1. CrInS₃, neutral S vacancy (next to 1 Cr and 2 In) in a sheet, 20-site supercell: r²SCAN+rVV10 net spin moment of the cell 12 μB, largest spin moment on one atom 2.928 μB
2. Ba3Hf2ZrO9 (P-3m1), Bi substituting for Hf, 1 in 6: GGA-PBEsol net spin moment of the cell 1 μB, largest spin moment on one atom 0.171 μB
3. fergusonite lanthanum niobate, substitutional Ca on the La site, 1 out of 4: BEEF-vdW (remark: doubtful: the moment doesn't fit the electron count, so bands are partly filled on this k-mesh) net spin moment of the cell 0.895 μB, largest spin moment on one atom 0.088 μB
4. In3Se2S (P3m1), neutral In vacancy (site 1 of 6), 36-atom cell: LDA (remark: doubtful: the moment doesn't fit the electron count, so bands are partly filled on this k-mesh) net spin moment of the cell 0.510 μB, largest spin moment on one atom 0.048 μB
5. HSbS2 (P-1), neutral Sb-on-S antisite (next to 1 H), 32-atom cell: DD-r²SCANH (remark: doubtful: a missing or small moment may come from starting with too little spin, or none) net spin moment of the cell 0.000 μB, largest spin moment on one atom 0.000 μB
6. tetragonal Bi₂MgO₆ (P4₂/mnm, tetragonal), substitutional Re on the Bi site, 1 out of 8: GAM net spin moment of the cell 0.087 μB, largest spin moment on one atom 0.023 μB
7. tetragonal Bi₂Fe (I4/mcm, tetragonal), substitutional Sn on the Bi site, 1 out of 16: GGA-PBEsol (remark: doubtful) net spin moment of the cell 18.53 μB
8. palmierite-type strontium orthovanadate, substitutional Cu on the vanadium site, 1 out of 4: mBEEF net spin moment of the cell 2.001 μB, largest spin moment on one atom 0.689 μB
9. zinc-blende cadmium sulfide (F4̄3m, cubic), substitutional Hf on the Cd site, 1 out of 16: r²SCAN+D3(BJ) (remark: doubtful: the moment doesn't fit the electron count, so bands are partly filled on this k-mesh) net spin moment of the cell 1.037 μB, largest spin moment on one atom 0.404 μB
10. orthorhombic Au₂BiRb₄Sb (Amm2, orthorhombic), substitutional Mn on the Au site, 1 out of 8: vdW-DF-C09 net spin moment of the cell 4 μB, largest spin moment on one atom 3.961 μB
11. In2NP (P3m1), neutral In vacancy (site 4 of 6), 36-atom cell: r²SCAN+D3(BJ) (remark: doubtful: the moment doesn't fit the electron count, so bands are partly filled on this k-mesh) net spin moment of the cell 1.875 μB, largest spin moment on one atom 0.607 μB
12. tetragonal O₆Sc₂Sr₃ (I4/mmm, tetragonal), substitutional K on the Sr site (8-fold site), 1 out of 9: GGA-PBEsol (remark: doubtful) net spin moment of the cell 0.250 μB, largest spin moment on one atom 0.021 μB
13. CuAu-type copper indium sulfide, substitutional Ni on the In site, 1 out of 8: r²SCAN+rVV10 (remark: doubtful: the moment doesn't fit the electron count, so bands are partly filled on this k-mesh) net spin moment of the cell 2.806 μB, largest spin moment on one atom 1.336 μB
14. rhombohedral As₇Ga₆In (R3m, rhombohedral), neutral Ga vacancy (site 4 of 6), 42-site supercell: r²SCAN+D3(BJ) (remark: doubtful: the moment doesn't fit the electron count, so bands are partly filled on this k-mesh) net spin moment of the cell 1.458 μB, largest spin moment on one atom 0.205 μB
15. monoclinic Br₆Na₃V (C2, monoclinic), neutral Na vacancy (site 2 of 3), 30-site supercell: r²SCAN net spin moment of the cell 5 μB, largest spin moment on one atom 1.703 μB
16. cubic Br₆Fr₂KY (Fm3̄m, cubic), neutral Y antisite on the K site, 40-site supercell: GGA-PBEsol (remark: doubtful: the moment doesn't fit the electron count, so bands are partly filled on this k-mesh) net spin moment of the cell 1.755 μB, largest spin moment on one atom 0.580 μB
17. K2Mo2O7 (P-1), F substituting for O (site 3 of 7), 1 in 28: r²SCAN+rVV10 net spin moment of the cell 1 μB, largest spin moment on one atom 0.485 μB
18. trigonal Al₅Ga₃N₇P (P3m1, trigonal), substitutional Sn on the Al site (site 1 of 5), 1 out of 15: GGA-PBEsol (remark: doubtful: the moment doesn't fit the electron count, so bands are partly filled on this k-mesh) net spin moment of the cell 0.554 μB, largest spin moment on one atom 0.087 μB
19. Rb3NaRu2O8 (P-3m1), Cl substituting for O (2-fold site), 1 in 24: SCAN+rVV10 net spin moment of the cell 13 μB, largest spin moment on one atom 1.753 μB
20. Cs2Li2HfSe4 (C222), Sr substituting for Cs, 1 in 8: N12 (remark: doubtful) net spin moment of the cell 0.008 μB, largest spin moment on one atom 0.001 μB
21. cubic RbNiF3 (Pm-3m), neutral Rb interstitial, 30-atom cell: r²SCAN (remark: doubtful) net spin moment of the cell 0.000 μB, largest spin moment on one atom 1.688 μB
22. stannite Cu2CdGeSe4 (I-42m), Fe substituting for Cu, 1 in 8: PBEsol+U (remark: doubtful: the moment doesn't fit the electron count, so bands are partly filled on this k-mesh) net spin moment of the cell 3.378 μB, largest spin moment on one atom 3.267 μB
23. Ba2CaPd3O6 (Fmmm), Bi substituting for Pd (site 2 of 2), 1 in 6: LDA+U (remark: doubtful: the moment doesn't fit the electron count, so bands are partly filled on this k-mesh) net spin moment of the cell 0.748 μB, largest spin moment on one atom 0.254 μB
24. monoclinic gadolinium pyrosilicate (Gd₂Si₂O₇) (C2/m, monoclinic), neutral O vacancy (site 1 of 3), 33-site supercell: GGA-PBEsol net spin moment of the cell 42 μB, largest spin moment on one atom 6.862 μB